Calculated properties

crystal & symmetry & method & bulk modulus B [GPa] \\
\hline
CrB-type vanadium monoboride & - & r2SCAN+rVV10 & 292 \\
tetragonal Ag$_{3}$SiTe$_{4}$ & I-42m & r2SCAN+rVV10 & 50 \\
Ti15IrS32 & R3m & r2SCAN meta-GGA & 54 \\
tetragonal KGdSe$_{4}$ & P4/nbm & r2SCAN meta-GGA & 37 \\
tetragonal Ta$_{3}$Pd$_{2}$ & I4/mmm & DFT (PBEsol) & 220 \\
orthorhombic CaAu$_{2}$Si & Cmcm & r2SCAN meta-GGA & 88 \\
CuSe2 & Pa-3 & r2SCAN meta-GGA & 72 \\
rhombohedral LiTbS$_{2}$ & R-3m & r2SCAN+rVV10 & 54 \\
monoclinic W$_{3}$GaAl$_{3}$Ge$_{2}$ & C2 & r2SCAN meta-GGA & 185 \\
orthorhombic MnFe$_{3}$O$_{5}$ & Cmcm & r2SCAN+U+rVV10 & 189 \\
cubic Sc$_{16}$Cu$_{32}$Ga$_{15}$As & Im-3m & DFT (PBEsol) & 121 \\
tetragonal ScNbNi$_{2}$Sn$_{2}$ & I-42d & r2SCAN+rVV10 & 135 \\